Computed values

the gas-phase dissociation AlCl2(hmds) → AlCl2 + hmds, hmds: bis(trimethylsilyl)amido | r2SCAN-D4//ωB97X-D3(BJ) (remark: not checked against measurements) | energy required to break the bond at T = 0 K: 4.57 eV
gas-phase dissociation AlCl2(Me-amd) → AlCl(Me-amd) + Cl, Me-amd: N,N'-dimethylacetamidinato | CCSD(T)//ωB97X-D3(BJ) (remark: not checked against measurements) | energy required to break the bond at T = 0 K: 5.35 eV
gas-phase dissociation La(OMe)3 → La(OMe)2 + OCH3 | CCSD(T)//ωB97X-D3(BJ) (remark: not checked against measurements) | energy required to break the bond at T = 0 K: 4.65 eV
gas-phase dissociation Cu(thd)2 → Cu(thd) + thd, thd: 2,2,6,6-tetramethyl-3,5-heptanedionato | B2GP-PLYP-D3(BJ)//ωB97X-D3(BJ) (remark: not checked against measurements) | energy required to break the bond at T = 0 K: 2.84 eV
gas-phase Mn(OH)(hfac) → Mn(OH) + hfac, hfac: hexafluoroacetylacetonato | r2SCAN-D4//ωB97X-D3(BJ) (remark: not checked against measurements) | energy required to break the bond at T = 0 K: 4.58 eV
gas-phase dissociation Pt(MeCp)Me → Pt(MeCp) + CH3 | CCSD(T)//ωB97X-D3(BJ) (remark: not checked against measurements; a ground state's spin is unsure) | energy required to break the bond at T = 0 K: 2.93 eV
gas-phase dissociation CoCp(C2Me2) → Co(C2Me2) + Cp, C2Me2: 2-butyne | B2GP-PLYP-D3(BJ)//ωB97X-D3(BJ) (remark: not checked against measurements; a ground state's spin is unsure; spin-contaminated) | energy required to break the bond at T = 0 K: 3.81 eV
the gas-phase dissociation SiCl3(hfac) → SiCl2(hfac) + Cl, hfac: hexafluoroacetylacetonato | B2GP-PLYP-D3(BJ)//ωB97X-D3(BJ) (remark: not checked against measurements) | energy required to break the bond at T = 0 K: 2.47 eV
gas-phase dissociation Mg(EtCp)(NH2) → Mg(NH2) + EtCp | B2GP-PLYP-D3(BJ)//ωB97X-D3(BJ) (remark: not checked against measurements) | energy required to break the bond at T = 0 K: 3.51 eV
gas-phase dissociation Hf(NiPr2)(OMe)3 → Hf(OMe)3 + NiPr2 | r2SCAN-D4//ωB97X-D3(BJ) (remark: not checked against measurements) | energy required to break the bond at T = 0 K: 3.70 eV
gas-phase dissociation MgCl(NEtMe) → MgCl + NEtMe | CCSD(T)//ωB97X-D3(BJ) (remark: not checked against measurements) | energy required to break the bond at T = 0 K: 3.03 eV
gas-phase dissociation PtMe2(PMe3) → PtMe(PMe3) + CH3 | B2GP-PLYP-D3(BJ)//ωB97X-D3(BJ) (remark: not checked against measurements) | energy required to break the bond at T = 0 K: 2.57 eV
the gas-phase dissociation V(NtBu)I3 → VI3 + NtBu | PBE0-D3(BJ)//ωB97X-D3(BJ) (remark: not checked against measurements; the double hybrid and the other functionals disagree) | energy required to break the bond at T = 0 K: 3.80 eV
gas-phase dissociation ZrH(iPr)3 → ZrH(iPr)2 + iPr | r2SCAN-D4//ωB97X-D3(BJ) (remark: not checked against measurements) | energy required to break the bond at T = 0 K: 2.52 eV
the gas-phase dissociation Al(CH2Ph)Cl2 → AlCl2 + CH2Ph | CCSD(T)//ωB97X-D3(BJ) (remark: not checked against measurements) | energy required to break the bond at T = 0 K: 3.07 eV
gas-phase dissociation FeCpCl → FeCl + Cp | CCSD(T)//ωB97X-D3(BJ) (remark: not checked against measurements; a ground state's spin is unsure) | energy required to break the bond at T = 0 K: 4.02 eV
gas-phase dissociation La(OH)(OEt)2 → La(OH)(OEt) + OEt | B2GP-PLYP-D3(BJ)//ωB97X-D3(BJ) (remark: not checked against measurements; a structure keeps a stray imaginary mode) | energy required to break the bond at T = 0 K: 4.61 eV
the gas-phase dissociation Te(NH2)(OtBu) → Te(NH2) + OtBu | PBE0-D3(BJ)//ωB97X-D3(BJ) (remark: not checked against measurements) | energy required to break the bond at T = 0 K: 2.26 eV
gas-phase dissociation Fe(CO)4(PMe3) → Fe(CO)4 + PMe3 | B2GP-PLYP-D3(BJ)//ωB97X-D3(BJ) (remark: not checked against measurements; the double hybrid and the other functionals disagree; a ground state's spin is unsure; spin-contaminated) | energy required to break the bond at T = 0 K: 4.15 eV
the gas-phase dissociation VH(vinyl)3 → V(vinyl)3 + H | CCSD(T)//ωB97X-D3(BJ) (remark: not checked against measurements; some of this molecule's thresholds have a large triples correction) | energy required to break the bond at T = 0 K: 2.11 eV
gas-phase dissociation Ti(SiMe3)(OMe)3 → Ti(OMe)3 + SiMe3 | r2SCAN-D4//ωB97X-D3(BJ) (remark: not checked against measurements) | energy required to break the bond at T = 0 K: 2.01 eV
the gas-phase dissociation Zr(OMe)4(PH3) → Zr(OMe)3(PH3) + OCH3 | PBE0-D3(BJ)//ωB97X-D3(BJ) (remark: not checked against measurements) | energy required to break the bond at T = 0 K: 4.51 eV
the gas-phase dissociation CoCp(CO)(NMe3) → CoCp(CO) + NMe3 | B2GP-PLYP-D3(BJ)//ωB97X-D3(BJ) (remark: not checked against measurements; the double hybrid and the other functionals disagree; a ground state's spin is unsure; spin-contaminated) | energy required to break the bond at T = 0 K: -0.02 eV
gas-phase dissociation La(OH)(OiPr)2 → La(OH)(OiPr) + OiPr | PBE0-D3(BJ)//ωB97X-D3(BJ) (remark: not checked against measurements) | energy required to break the bond at T = 0 K: 4.50 eV